{"formula": "In3Mg8 (100) surface", "sg": "C2/m, #12", "case": "d_slab = 9.6 Å", "xc": "LDA", "electron work function [eV]": 3.85}